Task: estimate the transition-state theory on ωB97M-V//r2SCAN+rVV10 result for the etch step (*O)2SiF2 + HF(g) → (*O)SiF3 + *OH (HF breaking the Si-O back bond; once the site has reacted with 1 HF) on amorphous SiO2 with 4.1 OH per nm² (at a site where one Si atom starts bonded to F at 1.57, F at 1.58, O at 1.59, O at 1.61 Å, 1.45 nm² cell) (remark: r2SCAN+rVV10 missed its lab check on barriers; one patch of a glass that a learned potential made; one site of one small amorphous model; the surface is metastable, as it has a lower form).
Answer: log10 of the reaction rate per free site (s⁻¹) from the gas at 1 Torr and 25 °C -10.9, log10 of the reaction rate per free site (s⁻¹) from the gas at 1 Torr and 250 °C -5.2, log10 of the reaction rate per free site (s⁻¹) from the gas at 1 Torr and 600 °C -2.1, log10 of the unimolecular rate constant in s⁻¹ at 25 °C, adsorbed state to transition state -10.3, log10 of the unimolecular rate constant in s⁻¹ at 250 °C, adsorbed state to transition state -0.6 and log10 of the unimolecular rate constant in s⁻¹ at 600 °C, adsorbed state to transition state 4.6

Q: What does transition-state theory on rev-vdW-DF2//r2SCAN+rVV10 give for the reaction Si2H6(g) → Si2H5* + H* (dissociative adsorption) at the two atoms of one dimer (bare Ge and bare Ge) on clean Ge(001)-2x1 with its in-plane lattice constant changed by −3.0% (in-plane supercell area 2.41 nm²) (remark: r2SCAN+rVV10 missed its lab check on barriers)?
A: The log10 of the reaction rate per free site in s⁻¹ from the gas at 1 Torr and 300 °C is -0.2, the log10 of the reaction rate per free site in s⁻¹ from the gas at 1 Torr and 400 °C is 0.1, the log10 of the reaction rate per free site in s⁻¹ from the gas at 1 Torr and 500 °C is 0.3, the log10 of the rate coefficient in s⁻¹ for crossing the barrier out of the adsorbed state at 300 °C is 7.9, the log10 of the rate coefficient in s⁻¹ for crossing the barrier out of the adsorbed state at 400 °C is 8.6 and the log10 of the rate coefficient in s⁻¹ for crossing the barrier out of the adsorbed state at 500 °C is 9.1.

Task: estimate the transition-state theory on rev-vdW-DF2//r2SCAN+rVV10 result for the etch step (*Si)2(*SiH)SiH + HCl(g) → (*Si)2(*SiH)SiCl + H2(g) (HCl replacing H) on H-terminated Si(100)-(2×1), one H per dimer atom (1.18 nm² slab cell) (remark: r2SCAN+rVV10 missed its lab check on barriers).
Answer: log10 of the reaction rate per free site (s⁻¹) from the gas at 1 Torr and 25 °C -13.5, log10 of the reaction rate per free site (s⁻¹) from the gas at 1 Torr and 250 °C -6.2, log10 of the reaction rate per free site (s⁻¹) from the gas at 1 Torr and 600 °C -2.3, log10 of the unimolecular rate constant in s⁻¹ at 25 °C, adsorbed state to transition state -6.9 and log10 of the unimolecular rate constant in s⁻¹ at 250 °C, adsorbed state to transition state 1.3

Q: What does transition-state theory on HSE06-D3(BJ)//r2SCAN+rVV10 give for the reaction Al(CH3)3(g) + H* → Al(CH3)2* + CH4(g) (exchange with a surface group; the two bonds swap partners) at a surface Si atom at a step's edge on stepped H-terminated 4H-SiC(000-1) surface with bilayer-high steps (in-plane supercell area 2.62 nm²) (remark: not checked against measurements)?
A: The log10 of the reaction rate per free site in s⁻¹ from the gas at 1 Torr and 1100 °C is -3.5, the log10 of the reaction rate per free site in s⁻¹ from the gas at 1 Torr and 1350 °C is -2.8, the log10 of the reaction rate per free site in s⁻¹ from the gas at 1 Torr and 1600 °C is -2.3, the log10 of the rate coefficient in s⁻¹ for crossing the barrier out of the adsorbed state at 1100 °C is 5.5, the log10 of the rate coefficient in s⁻¹ for crossing the barrier out of the adsorbed state at 1350 °C is 6.5 and the log10 of the rate coefficient in s⁻¹ for crossing the barrier out of the adsorbed state at 1600 °C is 7.3.

Task: estimate the transition-state theory on r2SCAN+rVV10 result for the reaction PH3(g) → PH2* + H* (dissociative adsorption) at neighbouring atoms of two dimers in one row (bare Ge and bare Ge) on unpassivated, adsorbate-free Si(001) surface, 2×1 (in-plane supercell area 2.36 nm²) (remark: this method missed its lab check on barriers; a higher saddle may lie on the way; the path was followed in a higher electronic state).
Answer: log10 of the reaction rate per free site in s⁻¹ from the gas at 1 Torr and 400 °C 3.9, log10 of the reaction rate per free site in s⁻¹ from the gas at 1 Torr and 600 °C 3.6, log10 of the reaction rate per free site in s⁻¹ from the gas at 1 Torr and 800 °C 3.4 and log10 of the reaction rate per free site in s⁻¹ from the gas at 1 Torr and 1000 °C 3.4

Q: What does transition-state theory on HSE06-D3(BJ)//r2SCAN+rVV10 give for the etch step (*N)2(*NH)Si(NH2) + HF(g) → (*N)2(*NH)SiF + NH3(g) (HF replacing NH2, with a neighbouring group of the surface as the proton's relay) on a-Si3N4 with 4.3 NH2/nm² and 4.3 NH/nm² (initial coordination shell of the reacting Si: 4 N at 1.71, 1.71, 1.81 and 1.85 Å, scissile bond 1.71 Å, supercell area 1.16 nm²) (remark: r2SCAN+rVV10 missed its lab check on barriers; its edge-sharing tetrahedra may be unusually reactive; one patch of a glass that a learned potential made; one site of one small amorphous model; other bonds change too; the surface is metastable, as it has a lower form)?
A: The log10 of the reaction rate per free site in s⁻¹ from the gas phase at 1 Torr and 25 °C is -7.6, the log10 of the reaction rate per free site in s⁻¹ from the gas phase at 1 Torr and 250 °C is -3.7 and the log10 of the reaction rate per free site in s⁻¹ from the gas phase at 1 Torr and 600 °C is -1.7.

Task: estimate the transition-state theory on ωB97M-V//r2SCAN+rVV10 result for the ligand transfer F* + In(CH3)3 → CH3* + InF(CH3)2, which hands CH3 to a top Hf atom (originally bonded to 5 F and 3 O) on fluorine-terminated m-HfO2(-111) with a F surface density of 18.3 nm⁻² (1.31 nm² slab cell) (remark: r2SCAN+rVV10 missed its lab check on barriers; a barrierless path may exist; a lower path may exist; the products lie above the transition state; the starting site has a lower form; the surface is metastable, as it has a lower form).
Answer: log10 of the reaction rate per free site (s⁻¹) from the gas at 1 Torr and 150 °C -0.3, log10 of the reaction rate per free site (s⁻¹) from the gas at 1 Torr and 250 °C -0.3, log10 of the reaction rate per free site (s⁻¹) from the gas at 1 Torr and 350 °C -0.3, log10 of the unimolecular rate constant in s⁻¹ at 150 °C, adsorbed state to transition state 4.5, log10 of the unimolecular rate constant in s⁻¹ at 250 °C, adsorbed state to transition state 5.8 and log10 of the unimolecular rate constant in s⁻¹ at 350 °C, adsorbed state to transition state 6.6